Calculated properties

compound & space group & theory & computed direct gap E$_{g}$,dir [eV] \\
\hline
SrCaTi2O6 & Imm2 & PBE+U & 2.516 \\